Simulation summary

Compound & Space group & Case & Functional & Remark & Result & experiment \\
\hline
LaZn2GaGe & Imm2 & (010) surface, 8.6 Å film & r²SCAN+SOC & doubtful & density of states within about 0.2 eV of the Fermi energy 0.475 states/eV per atom & - \\
Co4GaAl3 & Pmmm & Ge substituting for Al (site 2 of 2), 1 in 12 & r²SCAN+rVV10 & - & substitution energy 1.20 eV & - \\
ScSbTe & I4/mmm & (100) surface, 8.3 Å film & SCAN+rVV10 & - & work function 4.31 eV & - \\
ScCoPdZn & F-43m & Pt_{Pd} center, 1 in 8 & PBEsol & - & density of states within about 0.4 eV of the Fermi energy 0.517 states/eV per atom & - \\
CsK3NiO4 & Cm & - & r2SCAN & - & net magnetization 0.22 μB/atom & - \\
Hf2VTe6 & C2/m & - & r²SCAN+D3(BJ) & - & average spacing between neighboring layers 6.946 angstrom & - \\
SrSnTeO6 & P312 & (11-20) surface, 10.7 Å film & HISS+SOC & - & VBM depth below vacuum 8.60 eV & - \\
BaPd2P4 & I4/mmm & (100) surface, 10.2 Å film & r2SCAN & - & work function 4.28 eV & - \\
ordered GaTe0.5S0.5 & - & Ge_{Ga} center (next to 1 Ga, 1 S and 2 Te) in a sheet, 1 in 16 & r2SCAN & doubtful & substitution energy 1.66 eV & - \\
NiCuZnAl & F-43m & (110) surface, 8.2 Å film & LDA & - & density of states within about 0.2 eV of the Fermi energy 0.389 states/eV per atom & - \\
Ta4Nb2C5 & C2/m & (110) surface, 13.5 Å film & PBEsol & - & surface energy γ 3.15 J m-2 & - \\
HfWMo2Si8 & Cmmm & neutral H_{i} center, 24-atom cell, from the pure elements & MACE-MPA-0 (machine-learned potential) & - & ΔEf 0.53 eV & - \\
CaHf2Ir2 & I4/mmm & (100) surface, 4.4 Å film & r2SCAN & doubtful & density of states within about 0.2 eV of the Fermi energy 0.878 states/eV per atom & - \\
Tl4InBr5 & I4/m & - & r2SCAN & - & calculated energy band gap 2.09 eV & - \\
Cu9SbAs2S12 & I-42m & P_{As} center, 1 in 4 & HSE06 & - & density of states within about 0.4 eV of the Fermi energy 0.004 states/eV per atom & - \\
CrPt6Ni & P4/mmm & neutral V_{Cr} center, 32-atom cell, from the pure elements & r2SCAN & - & ΔEf 1.94 eV & - \\
NbOBr2 & C2 & free-standing 2D crystal, 1 layer & r²SCAN+D3(BJ)-ATM & - & VBM depth below vacuum 5.96 eV & - \\
TcP3 & Pnma & (010) surface, 6.1 Å film & r2SCAN & - & work function 4.82 eV & - \\
Mg14GaSn & Amm2 & neutral Mg vacancy (site 5 of 7), 32-atom cell & EV93 & - & density of states within about 0.4 eV of the Fermi energy 0.386 states/eV per atom & - \\
ZrNi2Sn & P63/mmc & - & MACE-MPA-0 (machine-learned potential) & - & c44 71.41 GPa; Voigt-Reuss-Hill Poisson ratio ν_VRH 0.295; polycrystalline longitudinal elastic wave velocity vl 5.593 km/s; transverse elastic wave velocity in the polycrystal 3.018 km/s; Debye temperature from elastic wave velocities 397.5 K & ZrNi2Sn (Heusler, Fm-3m): Debye temperature 318 K \\
ordered Hf0.6Ti0.4S0.8Se1.2 & Cm & - & mBEEF & doubtful: it includes the strain energy of another functional's geometry & formation energy from the elements -1.40 eV/atom & - \\
InGaAlSb3 & Pm & neutral In_{Ga} center (site 1 of 2), 48-atom cell, from the pure elements & SevenNet-l3i5+D3(BJ) (machine-learned potential) & - & ΔEf 0.06 eV & - \\
NiTa2F12 & P-1 & - & r2SCAN & - & net magnetization 0.13 μB/atom & - \\
YbPt2B & P6222 & (11-20) surface, 8.9 Å film & PBEsol & - & work function 3.97 eV & - \\
Pt7Ni & Fm-3m & - & PBEsol & - & density of states within about 0.4 eV of the Fermi energy 1.438 states/eV per atom; spin polarization P close to the Fermi level -22.40 %; maximum local spin moment 0.919 μ_B & - \\
ordered Cd0.5Zn0.5Se0.5Te0.5 & Pmn21 & In_{Zn} center, 1 in 8 & r2SCAN & - & lattice parameter a 4.370 angstrom; b-axis lattice constant 8.777 angstrom; cell parameter along the c axis 6.072 angstrom; avg. dopant–NN distance (4 neighbors) 2.807 angstrom; per-atom volume change ΔV/V0 2.522 % & - \\
Ta4Al2CN & P-3m1 & - & WC & - & density of states within about 0.4 eV of the Fermi energy 0.305 states/eV per atom & - \\
A15 Mo3Al & Pm-3n & Sn substituting for Mo, 1 in 24 & optB88-vdW & doubtful: it includes the strain energy of another functional's geometry & substitution energy 2.85 eV & - \\
Ag2HgSiSe3Te & Cm & (010) surface, 16.7 Å film & HSE06 & - & VBM depth below vacuum 6.10 eV & - \\
Ir2S3 & Pbcn & (010) surface, 6.0 Å film & r2SCAN & - & calculated energy band gap 0.00 eV & - \\
Ru6Pt & C2/m & (100) surface, 4.4 Å film & PBEsol & - & work function 4.75 eV & - \\
La2SiBr2 & C2/m & - & rev-vdW-DF2 & - & GH 13.68 GPa; modulus of elasticity (Hill average) 34.78 GPa; Voigt-Reuss-Hill Poisson ratio ν_VRH 0.271 & - \\